formula; system; method; remark; Fermi level above the amorphous La2O3 VBM at which charge states +2 and +1 have equal formation energy [eV]
V_O near the a-La2O3/a-SiO2 interface; site in the amorphous La2O3 film, 1.8 Å off interface 1, CN = 4 (La); r2SCAN; "one site in one model; one charge is only metastable; the glass itself may hold the carrier; the defect moves or rebonds away from this site; a nearby site is lower; a lower state of another sort isn't counted; not converged with the cell's size; a lower structure may be missing; the same calculation in HSE06 missed its lab check"; 3.79